compound; case; functional; remark; metastable (6+/5+) level relative to the valence band maximum [eV]; metastable (5+/4+) level relative to the valence band maximum [eV]
monoclinic hafnium oxide; complex of a substitutional sulfur impurity at the oxygen site and a substitutional tantalum impurity at the hafnium site; r2SCAN meta-GGA; "S_O–Ta_Hf(+5) may not be converged; the host may rearrange around S_O–Ta_Hf(+5); a level of S_O–Ta_Hf may be missing"; -0.47; 0.98